Calculated properties

Within optB88-vdW//rev-vdW-DF2, the reaction Ir(CH3)(CO)3* + H* → Ir(CO)3* + CH4* on Al/Ir-terminated IrAl(110) (remark: the same calculation in rev-vdW-DF2 missed its lab check) is found to have a transition-state energy relative to the separately adsorbed reactants of 1.01 eV.
Within r2SCAN with semicore states, an O atom (bonded to 4 In at 2.03 to 2.19 Å) in amorphous indium gallium oxide with an atomic In:Ga ratio of 3:1 (defect-free, quenched sample 2) (remark: such values missed their lab check; a learned potential made the glass) is found to have a ¹⁷O quadrupolar coupling constant C_Q of 1.92 MHz.
Within transition-state theory on rev-vdW-DF2//r2SCAN+rVV10, the reaction MoCl5 → MoCl4* + Cl* at a full inhibitor layer of aniline (bound by aniline → C6H6N* + ½ H2; 2.6 per nm²) on Mo(110) (clean surface) (1.54 nm² cell, gas at 10 Pa) (remark: not checked against measurements; each molecule is taken to wait as the bound ion; from a constrained structure, not a true saddle; the adsorbed precursor is ionized, so this holds only at about one per cell; the inhibitors move aside, over an unknown barrier; the top may be a constrained point on the way into the layer; with estimated vibrations) is found to have a log₁₀ of the net reaction rate per surface site (s⁻¹) at 250 °C, side reactions ignored of -8.9, a log₁₀ of the net reaction rate per surface site (s⁻¹) at 400 °C, side reactions ignored of -5.1 and a log₁₀ of the net reaction rate per surface site (s⁻¹) at 550 °C, side reactions ignored of -6.3.
An H atom (neighbours Zn at 1.58 Å (which has 2 O), Ga at 1.85 Å (4 O); nearest O at 2.48 and 2.56 Å) at an O vacancy holding one H (charge 0; as H on metal; the missing O was bonded to 1 Ga and 3 Zn; nearest metals Ga at 1.7 Å, Zn at 2.1 Å, Zn at 2.1 Å, Zn at 2.5 Å and Ga at 3.2 Å) in amorphous gallium zinc oxide with an atomic Ga:Zn ratio of 1:5 was studied in LAK on r2SCAN geometries (remark: not checked against measurements; a learned potential made the glass; this form is never the stable one in HSE06), where its Fermi contact term of the ¹H hyperfine interaction equals 43.2 MHz, its ¹H hyperfine interaction along the principal axis of weakest coupling equals 40.9 MHz, its principal value of A(¹H) with the second-largest magnitude equals 42.8 MHz and its A_max(¹H) (hyperfine principal value of largest magnitude) equals 45.8 MHz.
the gas-phase dissociative electron attachment e⁻ + Cu(acac)(NH3) → Cu(NH3) + acac⁻ (acac: acetylacetonato) was studied in B2GP-PLYP-D3(BJ)//ωB97X-D3(BJ) (remark: not checked against measurements), where its thermochemical onset at 0 K equals 1.43 eV.
Within optB88-vdW//rev-vdW-DF2, the reaction CH3NH* → CH2NH* + H* on Ru/Si-terminated CsCl-type RuSi(110) (remark: not checked against measurements) is found to have a reaction energy E_rxn, non-interacting separate adsorbates of 0.49 eV.
Within RPBE on r2SCAN+rVV10 geometries, one Sr atom on suspended single-layer 1H-MoS2 containing one Mo vacancy (remark: the same calculation in r2SCAN+rVV10 missed its lab check) is found to have a binding strength at the deepest site, measured from the isolated atom (positive if bound) of 4.10 eV, a relative energy of the permeation transition state (reference: isolated atom) of -3.00 eV, a ΔE_min (ref. adatom on pristine sheet) of -3.56 eV and a relative energy of the pass-through transition state (zero: adatom on pristine sheet) of -2.45 eV.
perovskite BaZrO3 ((001) film at +3% biaxial strain, space group Ima2) was studied in r2SCAN+rVV10 (remark: not checked against measurements; its symmetry isn't settled), where its oxygen character of the valence-band-edge states equals 0.99, its Zr contribution to the conduction band minimum equals 0.89 and its Ba contribution to the conduction band minimum equals 0.07.
The band of the skeletal bend at Hf bonded to F and six O (mixed with the skeletal bend at W bonded to five F and two O; Hf-O stretch of OH bonded to two Hf; the 3rd highest in wavenumber of 4 such; 2 modes per cell) at the reacting site after the step O-H* + WF6 → O-WF5* + HF on hydroxylated m-HfO2(-111) surface (OH coverage: 2.3 nm⁻² terminal, 2.3 nm⁻² bridging) (1.3 nm² cell) was studied in PBEsol (remark: not checked against measurements; the product may have lower forms; less sure, as it couples to atoms that were held), where its IR band intensity per simulation cell (electric field along the surface normal) equals 23 km/mol.
Within DD-RSH-CAM, Ba_Mg in rock-salt MgO is found to have a highest stable charge state of 3 e and a minimum stable charge q_min of 0.00 e.
Within RPBE//rev-vdW-DF2, the decomposition of adsorbed Co(CH3C(O)CHC(CH2)O)(acac) to adsorbed Co(acac) and CH3C(O)CHC(CH2)O fragments on CoSi(100) with Co/Si termination (acac: acetylacetonate) (remark: this method puts whole depositions too far uphill) is found to have a reaction energy E_rxn, non-interacting separate adsorbates of -0.84 eV.
the isolated neutral Co–Tc diatomic system (lowest electronic state found, relative to the separate atoms) was studied in scalar-relativistic MP2 (remark: not checked against measurements), where its interaction energy at a separation of 0.7 Å equals 535.5 eV, its interaction energy at a separation of 0.8 Å equals 298.2 eV, its interaction energy at a separation of 1 Å equals 100.6 eV and its interaction energy at a separation of 1.1 Å equals 57.68 eV.
the gas-phase dissociation ZrCl2(NMe2)2 → ZrCl2(NMe2) + NMe2 was studied in PBE0-D3(BJ)//ωB97X-D3(BJ) (remark: not checked against measurements), where its 0 K bond dissociation energy equals 3.68 eV.
gaseous ClNO2⁻ (doublet, much stretched, anion of: nitryl chloride) was studied in ωB97X-D3(BJ), where its Hirshfeld atomic charge of N equals 0.13 e, its Hirshfeld net atomic charge on each oxygen equals -0.22 e, its Hirshfeld atomic charge of Cl equals -0.69 e, its N Hirshfeld spin population equals 0.39, its Hirshfeld spin population per O atom equals 0.18 and its Cl Hirshfeld spin population equals 0.24.
Within r2SCAN-D4//ωB97X-D3(BJ), the gas-phase dissociative ionization e⁻ + PbS2 → PbS⁺ + S + 2 e⁻ (remark: not checked against measurements) is found to have a thermochemical onset at 0 K of 10.71 eV.
The band of the rock of CH3 bonded to N (the 3rd highest in wavenumber of 3 such; 4 modes per cell) at the reacting site before the step O-H* + O-Hf(C5H5)(NMe2)2* → (O)2Hf(C5H5)(NMe2)* + HNMe2 (earlier: HfCp(NMe2)3 binds at O-H and loses NMe2 as HNMe2) on OH-terminated amorphous SiO2 (4.1 OH nm⁻²) (1.5 nm² cell) was studied in r2SCAN+rVV10 (remark: such values missed their lab check in r2SCAN+rVV10; one small patch, and a learned potential made the glass), where its ν̃_harm of the band's lowest-wavenumber component equals 1066 1/cm, its harmonic wavenumber of the highest mode in the band equals 1102 1/cm, its harmonic wavenumber for polarization perpendicular to the surface equals 1080 1/cm and its harmonic wavenumber for an electric field parallel to the surface equals 1070 1/cm.
Within B2GP-PLYP-D3(BJ)//ωB97X-D3(BJ), the gas-phase dissociative ionization e⁻ + InMe2(SMe) → InMe2 + SMe⁺ + 2 e⁻ (remark: not checked against measurements) is found to have a thermochemical onset at 0 K of 12.26 eV.
Within PBEsol, Sn_Si in cubic NiSi2 (nickel silicide) (space group Fm-3m) (remark: not checked against measurements) is found to have an isotropic elastic dipole (positive for lattice expansion) of 10.8 eV.
thermal ALD of TiSi films on a (210)-oriented, Si-terminated TiSi substrate (b < c < a) by successive exposures to TiBr4 and Si3H8 (doses: 10 Pa for 2 s then 100 Pa for 10 s, with 5 s purges) was studied in a mean-field microkinetic model on rev-vdW-DF2 (worse than guessing on published processes) (remark: this model missed its lab check; no growth of TiSi; that may be false, as this functional puts deposition too far uphill), where its net per-cycle Si growth at 100 °C equals 0.00 atoms/nm², its net per-cycle Ti growth at 100 °C equals 0.00 atoms/nm², its net per-cycle Si growth at 200 °C equals 0.00 atoms/nm², its net per-cycle Ti growth at 200 °C equals 0.00 atoms/nm², its net per-cycle Si growth at 300 °C equals 0.00 atoms/nm² and its net per-cycle Ti growth at 300 °C equals 0.00 atoms/nm².
Within ωB97M-V/SMD//B3LYP-D4 with no outer waters, the aqueous conversion of [CoCl3(H2O)3]⁻ (distorted octahedral, quartet) to [CoCl3(H2O)]⁻ (tetrahedral, quartet) (balanced by liquid water) (remark: not checked against measurements) is found to have a standard free energy change ΔG° at 25 °C of -23.0 kJ/mol.
Within CCSD(T)//ωB97X-D3(BJ), gaseous SiCl(NH2)2 (name: diamidochlorosilicon) (remark: not checked against measurements) is found to have an ionisation energy (vertical) of 7.77 eV, an adiabatic ionization energy (AIE) of 6.16 eV, a vertical EA of 0.72 eV, an electron affinity E(optimized neutral) − E(optimized anion) of 1.59 eV and a vertical detachment energy of the anion of 2.85 eV.
the [1-10](114) symmetric tilt grain boundary in C11b-type WSi2 was studied in PBEsol (remark: not checked against measurements), where its grain-boundary energy, γGB equals 2.010 J/m^2.
Within r2SCAN, an O atom (bonded to 1 Ga and 3 Zn; 3.07 Å from the defect) at an O vacancy (charge +2; the missing O was bonded to 1 In, 1 Ga and 2 Zn; nearest metals In at 2.2 Å, Ga at 2.4 Å, Zn at 2.4 Å, Zn at 2.5 Å and In at 3.6 Å) in amorphous InGaZnO4 (cooled at 270 K/ps) (remark: such values missed their lab check; a learned potential made the glass; the sign means little, as η is near 1) is found to have a ¹⁷O quadrupolar coupling constant C_Q of -3.03 MHz and an EFG tensor asymmetry of 0.94.
Si–N bond cleavage in SiF3-NHSiH3 (a silicon nitride cluster model) by OH⁻ with N(CH3)4⁺ in aqueous solution (3 further explicit waters, etchant at 1 mol/L, its parts already together, associative path) was studied in ωB97M-V/SMD//B3LYP-D4 (remark: this method missed its lab check), where its product-complex free energy at 25 °C, referenced to the free reactants equals -102.8 kJ/mol.